Computed values

r²SCAN-D4/SMD//B3LYP-D4 gives the aqueous-phase reaction of H2O with Si(SiH3)2(OH)-SiH3 (Si cluster model) that breaks the Si-Si bond (neat H₂O, associative path, 6 added explicit H₂O) (remark: this method missed its lab check) a free energy of the pre-reaction complex with respect to the isolated reactants at 25 °C of 7.2 kJ/mol, a free energy of TS1 with respect to the isolated reactants at 25 °C (Si–O formation with 2 H transfers) of 80.0 kJ/mol, a free energy of intermediate 1 (adduct) at 25 °C with respect to the separated reactants of 74.5 kJ/mol, a G_rel(TS2) for Si-Si scission and H transfer (T = 25 °C, isolated reactants = 0) of 84.4 kJ/mol, a relative Gibbs energy ΔG of INT2 (bond cleaved, incoming group bound to the central atom, 25 °C, separated reactants as zero) of 71.7 kJ/mol and a G_rel of the product complex (25 °C, reference: infinitely separated reactants) of -69.1 kJ/mol. r²SCAN-D4/SMD//B3LYP-D4 predicts that the SiH(SiH3)(OH)-SiH3 + HO2⁻ reaction in water (Si–Si bond oxidation, silicon cluster model) (1 M etchant, +3 explicit H2O, multi-step oxidation) (remark: this method missed its lab check) has a free energy of the pre-reaction complex with respect to the isolated reactants at 25 °C of -19.5 kJ/mol, an activation free energy from the separated reactants to the first transition state (Si–O bond formation) at 25 °C of 13.5 kJ/mol, a relative Gibbs energy of the intermediate adduct (25 °C, separated reactants taken as zero) of -2.8 kJ/mol, a TS2 free energy relative to the sum of the isolated reactants (Si-O forms as Si-Si and O-O break with H transfer, T = 25 °C) of -13.5 kJ/mol and a G_rel of the product complex (25 °C, reference: infinitely separated reactants) of -533.3 kJ/mol. LC-ωPBE-D3(BJ)/SMD//B3LYP-D4 gives the reaction in which OH⁻, accompanied by N(CH3)4⁺, splits the Si–N bond of the silicon nitride model fragment SiF3-NHSiH3 in an aqueous medium (3 additional explicit water molecules, 1 M preassociated etchant, associative pathway) (remark: this method missed its lab check) a free energy of the pre-reaction complex with respect to the isolated reactants at 25 °C of 6.6 kJ/mol, a Gibbs free energy of the first transition state (Si-O bond formation and H transfer) relative to the separated reactants at 25 °C of 21.3 kJ/mol, a free energy of intermediate 1 (adduct) at 25 °C with respect to the separated reactants of -78.2 kJ/mol, a Gibbs free energy of the second transition state (H transfer) relative to the separated reactants at 25 °C of -18.5 kJ/mol, a Gibbs free energy of the second intermediate (adduct) relative to the separated reactants at 25 °C of -23.7 kJ/mol and a G_rel of the 3rd intermediate (adduct, T = 25 °C, zero at isolated reactants) of -36.4 kJ/mol. ωB97M-V/SMD//B3LYP-D4 gives rupture of the Si–O bond of Si(OSiH3)(OH)2-OSiH3 (a molecular model of SiO2) by H2PO4⁻-assisted water attack in aqueous medium (3 additional explicit water molecules, 1 M etchant, associative mechanism) (remark: this method missed its lab check) a free energy of the pre-reaction complex with respect to the isolated reactants at 25 °C of 11.1 kJ/mol, an activation free energy from the separated reactants to the first transition state (Si–O bond formation) at 25 °C of 57.4 kJ/mol, a free energy of intermediate 1 (adduct) at 25 °C with respect to the separated reactants of 47.1 kJ/mol, a Gibbs free energy of the second intermediate (adduct) relative to the separated reactants at 25 °C of 55.7 kJ/mol, a Gibbs free energy change from the isolated reactants to the third transition state (coupled Si-O cleavage and H transfer) at 25 °C of 61.5 kJ/mol and a G_rel of the product complex (25 °C, reference: infinitely separated reactants) of 26.5 kJ/mol. ωB97M-V/SMD//B3LYP-D4 predicts that Sn–O bond cleavage in Sn(OH)3-OSn(OH)3 (a cluster model of SnO2) by F⁻ in aqueous solution (2 additional explicit H₂O, etchant at 1 mol L⁻¹, path starting with binding of the new group at the metal center) (remark: this method missed its lab check; includes the metal's uptake of water; the metal may hold too few waters; forms with a further bridge, which can be much lower, were left out) has a free energy of the pre-reaction complex with respect to the isolated reactants at 25 °C of -63.9 kJ/mol, a Gibbs free energy of the first transition state (Sn-F bond formation and H transfer) relative to the separated reactants at 25 °C of -53.5 kJ/mol, a Gibbs free energy change from the separated reactants to the bond-intact intermediate bearing a new non-water ligand on the metal center at 25 °C of -111.5 kJ/mol, a ΔG‡(TS2) with respect to the separated reactants for Sn–O bond scission at 25 °C of -66.6 kJ/mol and a G_rel of the product complex (25 °C, reference: infinitely separated reactants) of -74.9 kJ/mol. LC-ωPBE-D3(BJ)/SMD//B3LYP-D4 gives the SiH2(SiH2)5 + OH⁻ reaction in water (Si-Si cleavage at SiH2-SiH2, ring cluster model of a-Si) (3 additional explicit water molecules, 1 M etchant, associative mechanism) (remark: this method missed its lab check) a free energy of the pre-reaction complex with respect to the isolated reactants at 25 °C of 30.3 kJ/mol, an activation free energy from the separated reactants to the first transition state (Si–O bond formation) at 25 °C of 57.6 kJ/mol, a free energy of intermediate 1 (adduct) at 25 °C with respect to the separated reactants of 44.2 kJ/mol, a ΔG‡ of TS2 (Si–Si scission, 25 °C) measured from the separated reactants of 67.7 kJ/mol, a relative Gibbs energy ΔG of INT2 (bond cleaved, incoming group bound to the central atom, 25 °C, separated reactants as zero) of 48.1 kJ/mol and a Gibbs free energy of TS3 (H transfer) relative to the separated reactants at 25 °C of 50.4 kJ/mol. LC-ωPBE-D3(BJ)/SMD//B3LYP-D4 gives the aqueous cleavage of the Si-Si bond of Si(SiH3)(CH3)(OH)-SiH3 (a cluster model of silicon with carbon) by OH⁻ (3 additional explicit water molecules, 1 M etchant, associative mechanism) (remark: this method missed its lab check) a free energy of the pre-reaction complex with respect to the isolated reactants at 25 °C of -5.5 kJ/mol, a Gibbs free energy of the first transition state (Si-O bond formation and H transfer) relative to the separated reactants at 25 °C of 48.1 kJ/mol, a free energy of intermediate 1 (adduct) at 25 °C with respect to the separated reactants of 40.1 kJ/mol, a ΔG‡ of TS2 (Si–Si scission, 25 °C) measured from the separated reactants of 65.1 kJ/mol, a relative Gibbs energy ΔG of INT2 (bond cleaved, incoming group bound to the central atom, 25 °C, separated reactants as zero) of 11.5 kJ/mol and a Gibbs free energy of TS3 (H transfer) relative to the separated reactants at 25 °C of 14.3 kJ/mol. ωB97M-V/C-PCM//B3LYP-D4 predicts that the aqueous cleavage of the Y-O bond of Y(OH)2(H2O)-OSi(OH)3 (a cluster model of a silicate of Y) by F⁻ (3 further explicit waters, etchant at 1 mol/L, a path on which the metal first binds the new group) (remark: this method missed its lab check; includes the metal's uptake of water; the metal may hold too few waters; forms with a further bridge, which can be much lower, were left out) has a free energy of the pre-reaction complex with respect to the isolated reactants at 25 °C of -89.1 kJ/mol, an activation free energy from the separated reactants to the first transition state (Y–F bond formation) at 25 °C of -45.2 kJ/mol, a Gibbs free energy of the first intermediate (bond intact, new non-water ligand on the metal) relative to the separated reactants at 25 °C of -107.6 kJ/mol, a ΔG‡ of TS2 (2 H transfers) measured from the separated reactants at 25 °C of -83.7 kJ/mol, a G_rel of intermediate 2 after coordination of a new non-water ligand to the metal and before bond cleavage (25 °C, reference: separated reactants) of -80.8 kJ/mol and a G_rel of the product complex (25 °C, reference: infinitely separated reactants) of -45.4 kJ/mol. LC-ωPBE-D3(BJ)/SMD//B3LYP-D4 predicts that aqueous Ge–H oxidation of germanium, modeled as a GeH(GeH3)2-H cluster, with H2SO5 as the oxidant (1 mol dm⁻³ preassociated etchant, 3 further water molecules treated explicitly, oxidation in one elementary step) (remark: this method missed its lab check) has a free energy of the pre-reaction complex with respect to the isolated reactants at 25 °C of 21.9 kJ/mol, a ΔG‡ relative to separated reactants (Ge-O and H-O forming, Ge-H and O-O breaking, 25 °C) of 135.6 kJ/mol and a G_rel of the product complex (25 °C, reference: infinitely separated reactants) of -375.4 kJ/mol. ωB97M-V/C-PCM//B3LYP-D4 gives the wet-etch step in which aqueous H2O2 breaks the Hf-O bond of the HfO2 cluster model Hf(OH)3-OHf(OH)3 while keeping its own O-O bond (3 additional explicit H₂O, etchant at 1 mol L⁻¹, path starting with binding of the new group at the metal center) (remark: this method missed its lab check; includes the metal's uptake of water; the metal may hold too few waters; forms with a further bridge, which can be much lower, were left out) a free energy of the pre-reaction complex with respect to the isolated reactants at 25 °C of -79.1 kJ/mol, an activation free energy from the separated reactants to the first transition state (Hf–O bond formation) at 25 °C of -69.6 kJ/mol, a Gibbs free energy of the first intermediate (bond intact, new non-water ligand on the metal) relative to the separated reactants at 25 °C of -117.4 kJ/mol, a Gibbs free energy of the second transition state (H transfer) relative to the separated reactants at 25 °C of -109.2 kJ/mol, a G_rel of intermediate 2 after coordination of a new non-water ligand to the metal and before bond cleavage (25 °C, reference: separated reactants) of -126.2 kJ/mol and a ΔG‡(TS3) relative to separated reactants (Hf–O formation + 2 H transfers, 25 °C) of -98.2 kJ/mol. LC-ωPBE-D3(BJ)/SMD//B3LYP-D4 predicts that the aqueous cleavage of the Si-O bond of SiH2(OSiH3)-OSiH3 (a cluster model of hydrogen silsesquioxane) by acid hydrolysis with H3O⁺ (3 additional explicit water molecules, 1 M etchant, associative mechanism) (remark: this method missed its lab check; probably too high, as the hydronium must stay beside the bond) has a free energy of the pre-reaction complex with respect to the isolated reactants at 25 °C of 41.2 kJ/mol, a Gibbs free energy of the first transition state (Si-O bond formation and H transfer) relative to the separated reactants at 25 °C of 79.1 kJ/mol, a relative Gibbs energy of the intermediate adduct (25 °C, separated reactants taken as zero) of 67.6 kJ/mol, a Gibbs free energy ΔG at 25 °C of the second transition state, in which the Si–O bond breaks and H is transferred, referenced to infinitely separated reactants of 81.0 kJ/mol and a G_rel of the product complex (25 °C, reference: infinitely separated reactants) of 51.2 kJ/mol. LC-ωPBE-D3(BJ)/SMD//B3LYP-D4 predicts that the aqueous cleavage of the Si-O bond of SiH(OH)2-OSiH3 (a cluster model of hydrogen silsesquioxane) by acid hydrolysis with H3O⁺ (3 additional explicit water molecules, 1 M etchant, associative mechanism) (remark: this method missed its lab check; probably too high, as the hydronium must stay beside the bond) has a free energy of the pre-reaction complex with respect to the isolated reactants at 25 °C of 35.8 kJ/mol, a Gibbs free energy of the first transition state (Si-O bond formation and H transfer) relative to the separated reactants at 25 °C of 85.0 kJ/mol, a relative Gibbs energy of the intermediate adduct (25 °C, separated reactants taken as zero) of 80.7 kJ/mol, a Gibbs free energy ΔG at 25 °C of the second transition state, in which the Si–O bond breaks and H is transferred, referenced to infinitely separated reactants of 82.5 kJ/mol and a G_rel of the product complex (25 °C, reference: infinitely separated reactants) of 49.9 kJ/mol. r²SCAN-D4/SMD//B3LYP-D4 predicts that aqueous Ge–H oxidation of germanium, modeled as a GeH(GeH3)(OH)-H cluster, with H2O2 as the oxidant (3 extra explicit waters, c(etchant) = 1 mol/L, oxidation in one step) (remark: this method missed its lab check) has a free energy of the pre-reaction complex with respect to the isolated reactants at 25 °C of 17.1 kJ/mol, a GTS − ΣG(isolated reactants) (25 °C, Ge-O and H-O formed, Ge-H and O-O cleaved, 4 H transferred) of 81.7 kJ/mol and a G_rel of the product complex (25 °C, reference: infinitely separated reactants) of -366.7 kJ/mol. r²SCAN-D4/SMD//B3LYP-D4 predicts that the aqueous cleavage of the Si-O bond of Si(OSiH3)2(CH3)-OSiH3 (a cluster model of a low-k organosilicate) by acetic acid (direct mechanism with no adduct intermediate, 3 additional explicit waters, etchant concentration 1 mol/L) (remark: this method missed its lab check) has a free energy of the pre-reaction complex with respect to the isolated reactants at 25 °C of 28.5 kJ/mol, a Gibbs free energy of the transition state (Si–O formation, Si–O cleavage and 4 H transfers) relative to the separated reactants at 25 °C of 85.8 kJ/mol and a G_rel of the product complex (25 °C, reference: infinitely separated reactants) of 54.2 kJ/mol. DLPNO-CCSD(T)/CBS//B3LYP-D4 plus ωB97M-V/SMD solvation gives germanium–hydrogen bond cleavage by HF in aqueous media for germanium modeled as a GeH2(GeH3)–H cluster (direct mechanism with no adduct intermediate, 3 additional explicit waters, etchant concentration 1 mol/L) (remark: this method missed its lab check) a free energy of the pre-reaction complex with respect to the isolated reactants at 25 °C of 31.4 kJ/mol, an activation free energy ΔG‡ for Ge–H scission with Ge–F bond formation and 4 H transfers at 25 °C (referenced to infinitely separated reactants) of 167.3 kJ/mol and a G_rel of the product complex (25 °C, reference: infinitely separated reactants) of 17.3 kJ/mol. ωB97M-V/SMD//B3LYP-D4 predicts that the aqueous cleavage of the Si-H bond of SiH-H on an edge of a ten-atom cage cut from silicon and capped with H, as on a (100) face (a cluster model of silicon) by water (3 additional explicit water molecules, pure water, direct pathway without an adduct) (remark: this method missed its lab check) has a free energy of the pre-reaction complex with respect to the isolated reactants at 25 °C of 20.6 kJ/mol, an activation free energy ΔG‡ for Si–H scission with Si–O bond formation and 4 H transfers at 25 °C (referenced to infinitely separated reactants) of 134.1 kJ/mol and a G_rel of the product complex (25 °C, reference: infinitely separated reactants) of -32.7 kJ/mol. LC-ωPBE-D3(BJ)/SMD//B3LYP-D4 gives the aqueous cleavage of the Si-N bond of Si(OH)3-NH2 (a cluster model of silicon nitride) by HF2⁻ (3 further explicit waters, etchant at 1 mol/L, associative path) (remark: this method missed its lab check) a free energy of the pre-reaction complex with respect to the isolated reactants at 25 °C of 9.8 kJ/mol, an activation free energy from the separated reactants to the first transition state (Si–F bond formation) at 25 °C of 34.8 kJ/mol, a relative Gibbs energy of the intermediate adduct (25 °C, separated reactants taken as zero) of -31.1 kJ/mol, a ΔG‡(TS2) with respect to the separated reactants for Si–N bond scission at 25 °C of -13.0 kJ/mol and a G_rel of the product complex (25 °C, reference: infinitely separated reactants) of -36.5 kJ/mol. ωB97M-V/SMD//B3LYP-D4 gives the aqueous cleavage of the Si-N bond of Si(CH3)2(NH2)-NHSiH3 (a cluster model of SiCN) by HF2⁻ (3 further explicit waters, etchant at 1 mol/L, associative path) (remark: this method missed its lab check) a free energy of the pre-reaction complex with respect to the isolated reactants at 25 °C of 14.2 kJ/mol, an activation free energy from the separated reactants to the first transition state (Si–F bond formation) at 25 °C of 52.8 kJ/mol, a free energy of intermediate 1 (adduct) at 25 °C with respect to the separated reactants of -13.7 kJ/mol, a Gibbs free energy of the second intermediate (adduct) relative to the separated reactants at 25 °C of 65.3 kJ/mol and a G_rel of the product complex (25 °C, reference: infinitely separated reactants) of -19.4 kJ/mol. r²SCAN-D4/SMD//B3LYP-D4 predicts that the wet chemical oxidation of the Si-Ge bond in SiGe (cluster model SiH2F-GeH3) by HO2⁻ in water (1 M etchant, +3 explicit H2O, multi-step oxidation) (remark: this method missed its lab check) has a free energy of the pre-reaction complex with respect to the isolated reactants at 25 °C of 23.0 kJ/mol, a relative Gibbs energy of the intermediate adduct (25 °C, separated reactants taken as zero) of -38.6 kJ/mol, a Gibbs energy at 25 °C of the 2nd TS (forming bond Ge–O, breaking bonds Si–Ge and O–O) minus that of the separated reactants of -40.7 kJ/mol and a G_rel of the product complex (25 °C, reference: infinitely separated reactants) of -462.7 kJ/mol. PBE0-D3(BJ)/SMD//B3LYP-D4 gives the aqueous cleavage of the Si-C bond of Si(CH2SiH3)2F-CH2SiH3 (a cluster model of SiC or SiCO) by HF (3 further explicit waters, etchant at 1 mol/L, associative path) (remark: this method missed its lab check) a free energy of the pre-reaction complex with respect to the isolated reactants at 25 °C of 25.7 kJ/mol, a relative Gibbs energy of the intermediate adduct (25 °C, separated reactants taken as zero) of 69.8 kJ/mol, a free energy of the second transition state (Si–C bond breaking, 2 hydrogen transfers) with respect to the isolated reactants at 25 °C of 164.2 kJ/mol and a G_rel of the product complex (25 °C, reference: infinitely separated reactants) of -62.2 kJ/mol. LC-ωPBE-D3(BJ)/SMD//B3LYP-D4 predicts that Si–O scission (cluster: Si(CH3)3-OSiH3, model for: low-k SiCOH, etchant: aq. H3PO4 with H3O⁺) (direct reaction with 1 M pre-associated etchant without forming an adduct, 3 extra explicit solvent waters) (remark: this method missed its lab check) has a free energy of the pre-reaction complex with respect to the isolated reactants at 25 °C of 19.6 kJ/mol, a Gibbs free energy of the transition state (Si–O formation, Si–O cleavage and 2 H transfers) relative to the separated reactants at 25 °C of 85.1 kJ/mol and a G_rel of the product complex (25 °C, reference: infinitely separated reactants) of 15.1 kJ/mol. ωB97M-V/SMD//B3LYP-D4 predicts that the aqueous cleavage of the Si-H bond of SiF3-H by OH⁻ (3 further explicit waters, etchant at 1 mol/L, associative path) (remark: this method missed its lab check) has a free energy of the pre-reaction complex with respect to the isolated reactants at 25 °C of 31.5 kJ/mol, a relative Gibbs energy of the intermediate adduct (25 °C, separated reactants taken as zero) of -75.3 kJ/mol, a Gibbs energy of the second transition state relative to the separated reactants (Si-O forms, Si-H breaks and 3 H transfers, 25 °C) of 22.4 kJ/mol and a G_rel of the product complex (25 °C, reference: infinitely separated reactants) of -164.4 kJ/mol. r²SCAN-D4/SMD//B3LYP-D4 predicts that Ge–Si bond oxidation in Ge(GeH3)2(OH)-SiH3 (SiGe cluster model) by aqueous H2O2 (1 M etchant, +3 explicit H2O, multi-step oxidation) (remark: this method missed its lab check) has a free energy of the pre-reaction complex with respect to the isolated reactants at 25 °C of 15.5 kJ/mol, a free energy of TS1 with respect to the isolated reactants at 25 °C (Si–O formation with 2 H transfers) of 65.8 kJ/mol, a ΔG (separated reactants → intermediate, bond uncleaved, T = 25 °C) of 52.3 kJ/mol, a Gibbs energy of the second transition state relative to the separated reactants (Ge-O forms, Ge-Si breaks, O-O breaks and 2 H transfers, 25 °C) of 56.3 kJ/mol and a G_rel of the product complex (25 °C, reference: infinitely separated reactants) of -423.7 kJ/mol. PBE0-D3(BJ)/SMD//B3LYP-D4 gives the wet-etch step in which aqueous F⁻ together with NH4⁺ breaks the Si-O bond of Si(OH)3-OSi(OH)3 (cluster model for SiO2) (3 additional explicit water molecules, 1 M preassociated etchant, associative pathway) (remark: this method missed its lab check) a free energy of the pre-reaction complex with respect to the isolated reactants at 25 °C of -9.2 kJ/mol, an activation free energy from the separated reactants to the first transition state (Si–F bond formation) at 25 °C of 29.3 kJ/mol, a relative Gibbs energy of the intermediate adduct (25 °C, separated reactants taken as zero) of 11.6 kJ/mol, a ΔG‡(TS2) with respect to the separated reactants for Si–O bond scission at 25 °C of 48.0 kJ/mol and a G_rel of the product complex (25 °C, reference: infinitely separated reactants) of 13.2 kJ/mol. r²SCAN-D4/SMD//B3LYP-D4 predicts that the aqueous cleavage of the B-F bond of [BF3-F]⁻ by water (3 further explicit waters, in pure water, direct path with no adduct) (remark: this method missed its lab check) has a free energy of the pre-reaction complex with respect to the isolated reactants at 25 °C of 14.0 kJ/mol, a Gibbs free energy of the transition state (B–O formation, B–F cleavage) relative to the separated reactants at 25 °C of 127.5 kJ/mol and a G_rel of the product complex (25 °C, reference: infinitely separated reactants) of 32.4 kJ/mol. PBE0-D3(BJ)/SMD//B3LYP-D4 gives the aqueous cleavage of the Si-O bond of Si(CH(CH3)2)(OH)2-OSiH3 (a cluster model of a low-k film or a silane's monolayer) by water (helped by H3PO4) (3 additional explicit water molecules, 1 M etchant, associative mechanism) (remark: this method missed its lab check) a free energy of the pre-reaction complex with respect to the isolated reactants at 25 °C of 6.1 kJ/mol, a Gibbs free energy of the first transition state (Si-O bond formation and H transfer) relative to the separated reactants at 25 °C of 98.0 kJ/mol, a relative Gibbs energy of the intermediate adduct (25 °C, separated reactants taken as zero) of 97.3 kJ/mol and a G_rel of the product complex (25 °C, reference: infinitely separated reactants) of 37.1 kJ/mol. DLPNO-CCSD(T)/CBS//B3LYP-D4 plus ωB97M-V/SMD solvation predicts that Si–Si bond breaking by F⁻ attack on SiH2(OH)-SiH(SiH3)2 in water (cluster model for Si) (3 additional explicit water molecules, 1 M etchant, associative mechanism) (remark: this method missed its lab check) has a free energy of the pre-reaction complex with respect to the isolated reactants at 25 °C of 23.5 kJ/mol, an activation free energy from the separated reactants to the first transition state (Si–F bond formation) at 25 °C of 43.8 kJ/mol, a free energy of intermediate 1 (adduct) at 25 °C with respect to the separated reactants of 35.7 kJ/mol, a relative Gibbs energy ΔG of INT2 (bond cleaved, incoming group bound to the central atom, 25 °C, separated reactants as zero) of 25.4 kJ/mol, a Gibbs free energy of TS3 (H transfer) relative to the separated reactants at 25 °C of 35.0 kJ/mol and a G_rel of the product complex (25 °C, reference: infinitely separated reactants) of -54.3 kJ/mol. r²SCAN-D4/SMD//B3LYP-D4 predicts that rupture of the silicon–carbon bond of the low-k organosilicate model compound SiF3-CH3 by the HF2⁻ anion in an aqueous medium (2 additional explicit water molecules, 1 M etchant, associative mechanism) (remark: this method missed its lab check) has a free energy of the pre-reaction complex with respect to the isolated reactants at 25 °C of 24.3 kJ/mol, a Gibbs free energy of the first transition state (Si-F bond formation and H transfer) relative to the separated reactants at 25 °C of 29.0 kJ/mol, a free energy of intermediate 1 (adduct) at 25 °C with respect to the separated reactants of 8.2 kJ/mol, a Gibbs free energy of the second intermediate (adduct) relative to the separated reactants at 25 °C of 35.5 kJ/mol, a Gibbs energy of the third transition state relative to the separated reactants (Si-C breaks and H transfer, 25 °C) of 101.7 kJ/mol and a G_rel of the product complex (25 °C, reference: infinitely separated reactants) of -120.4 kJ/mol. ωB97M-V/C-PCM//B3LYP-D4 gives the aqueous cleavage of the Y-O bond of Y(OH)2(H2O)-OSi(OH)3 (a cluster model of a silicate of Y) by HF (3 further explicit waters, etchant at 1 mol/L, a path on which the metal first binds the new group) (remark: this method missed its lab check; includes the metal's uptake of water; the metal may hold too few waters; forms with a further bridge, which can be much lower, were left out) a free energy of the pre-reaction complex with respect to the isolated reactants at 25 °C of -108.6 kJ/mol, an activation free energy from the separated reactants to the first transition state (Y–F bond formation) at 25 °C of -71.8 kJ/mol, a Gibbs free energy of the first intermediate (bond intact, new non-water ligand on the metal) relative to the separated reactants at 25 °C of -134.4 kJ/mol, a ΔG‡ of TS2 (2 H transfers) measured from the separated reactants at 25 °C of -106.9 kJ/mol, a G_rel of intermediate 2 after coordination of a new non-water ligand to the metal and before bond cleavage (25 °C, reference: separated reactants) of -101.9 kJ/mol and a ΔG‡ for Y-O bond cleavage via TS3 measured from the separated reactants at 25 °C of -83.7 kJ/mol. ωB97M-V/C-PCM//B3LYP-D4 predicts that the aqueous-phase reaction of H2O with Si(OH)3-SiH2OH (Si cluster model) that breaks the Si-Si bond (neat H₂O, associative path, 3 added explicit H₂O) (remark: this method missed its lab check) has a free energy of the pre-reaction complex with respect to the isolated reactants at 25 °C of 3.4 kJ/mol, a free energy of intermediate 1 (adduct) at 25 °C with respect to the separated reactants of 92.3 kJ/mol, a Gibbs free energy of the second intermediate (adduct) relative to the separated reactants at 25 °C of 48.0 kJ/mol, a Gibbs energy of the third transition state relative to the separated reactants (Si-Si breaks and H transfer, 25 °C) of 110.4 kJ/mol, a ΔG(INT3) vs. separated reactants (bond broken, new group on the center, 25 °C) of 56.4 kJ/mol and a free energy of TS4 (3 hydrogen transfers) relative to the isolated reactants at 25 °C of 79.8 kJ/mol. ωB97M-V/SMD//B3LYP-D4 predicts that neutral Si–O bond hydrolysis in Si(OH)F2–OSiH3 (SiO2 cluster model) in water (neat H₂O, associative path, 3 added explicit H₂O) (remark: this method missed its lab check) has a free energy of the pre-reaction complex with respect to the isolated reactants at 25 °C of 13.1 kJ/mol, an activation free energy from the separated reactants to the first transition state (Si–O bond formation) at 25 °C of 24.4 kJ/mol, a free energy of intermediate 1 (adduct) at 25 °C with respect to the separated reactants of 16.7 kJ/mol, a Gibbs free energy of the second intermediate (adduct) relative to the separated reactants at 25 °C of 30.8 kJ/mol, a Gibbs free energy of TS3 (H transfer) relative to the separated reactants at 25 °C of 38.6 kJ/mol and a G_rel of the 3rd intermediate (adduct, T = 25 °C, zero at isolated reactants) of 38.1 kJ/mol. LC-ωPBE-D3(BJ)/SMD//B3LYP-D4 predicts that Ge–Si bond oxidation in GeH(SiH3)F-SiH3 (SiGe cluster model) by aqueous H2O2 (1 M etchant, +3 explicit H2O, multi-step oxidation) (remark: this method missed its lab check) has a free energy of the pre-reaction complex with respect to the isolated reactants at 25 °C of 24.8 kJ/mol, a G_rel of the first intermediate (uncleaved bond) at 25 °C, referenced to the free reactants of 86.7 kJ/mol, a ΔG of IM2 relative to isolated reactants at 25 °C (bond broken, vacated site empty) of 94.6 kJ/mol, a Gibbs energy of the third transition state relative to the separated reactants (Ge-O forms, O-O breaks and 2 H transfers, 25 °C) of 127.0 kJ/mol and a G_rel of the product complex (25 °C, reference: infinitely separated reactants) of -419.4 kJ/mol.